Calculations on Rb2CuCoF6 [Cmmm] with r2SCAN+U yield a ⟨V_Bader⟩(Rb) of 21.7 Å3, a ⟨V_Bader⟩(Cu) of 9.1 Å3, a ⟨V_Bader⟩(Co) of 9.0 Å3 and a ⟨V_Bader⟩(F) of 13.1 Å3.